First-principles data

* VCs2Br6 (space group Fm-3m, #225), antimony incorporated on the vanadium sublattice (Sb_V), 1 in 4: HLE16 total spin magnetic moment of the cell 3.997 Bohr magnetons, maximum local spin moment 2.097 Bohr magnetons
* Ir3Fe (space group Pm-3m, #221), cadmium incorporated on the iron sublattice (Cd_Fe), 1 in 8: HSE (remark: doubtful) total spin magnetic moment of the cell 27.46 Bohr magnetons
* HfCaGeO5 (space group C2/c, #15), nitrogen incorporated on the oxygen sublattice (N_O) (site 1 of 3), 1 in 20: r²SCAN+rVV10 total spin magnetic moment of the cell 1 Bohr magnetons, maximum local spin moment 0.705 Bohr magnetons
* AlTlI4 (space group P21/c, #14), selenium incorporated on the iodine sublattice (Se_I) (site 1 of 4), 1 in 16: LDA total spin magnetic moment of the cell 1 Bohr magnetons, maximum local spin moment 0.583 Bohr magnetons
* Cd4Zn4S7Te (space group Pm), neutral Cd vacancy (site 4 of 4), 32-atom cell: r²SCAN (remark: doubtful: the moment doesn't fit the electron count, so bands are partly filled on this k-mesh) total spin magnetic moment of the cell 1.333 Bohr magnetons, maximum local spin moment 0.195 Bohr magnetons
* AlAgSiO4 (space group I-4, #82), boron incorporated on the silicon sublattice (B_Si), 1 in 5: TM total spin magnetic moment of the cell 1 Bohr magnetons, maximum local spin moment 0.134 Bohr magnetons
* LiNaCO3 (space group P-62m, #189), chlorine incorporated on the oxygen sublattice (Cl_O) (5-fold site), 1 in 18: r²SCAN+D4 total spin magnetic moment of the cell 1 Bohr magnetons, maximum local spin moment 0.199 Bohr magnetons
* SrHfO3 (space group Pnma), Ti substituting for Sr, 1 in 8: LDA+U total spin magnetic moment of the cell 2 Bohr magnetons, maximum local spin moment 1.778 Bohr magnetons
* RhSi3As2 (space group P1), Fe substituting for Rh (site 2 of 2), 1 in 6: r²SCAN total spin magnetic moment of the cell 1 Bohr magnetons, maximum local spin moment 1.347 Bohr magnetons
* orthorhombic CuGeO3 (space group Pmma, #51), antimony incorporated on the germanium sublattice (Sb_Ge), 25% Sb: LDA (remark: not the ground state; doubtful) total spin magnetic moment of the cell 0.001 Bohr magnetons, maximum local spin moment 0.000 Bohr magnetons
* RbSO4F (space group P-1, #2), phosphorus incorporated on the oxygen sublattice (P_O) (site 4 of 4), 1 in 16: r²SCAN+rVV10 total spin magnetic moment of the cell 1 Bohr magnetons, maximum local spin moment 0.209 Bohr magnetons
* TaLaBa2O6 (space group R-3, #148), potassium incorporated on the lanthanum sublattice (K_La), 1 in 4: GGA-PBEsol total spin magnetic moment of the cell 2 Bohr magnetons, maximum local spin moment 0.133 Bohr magnetons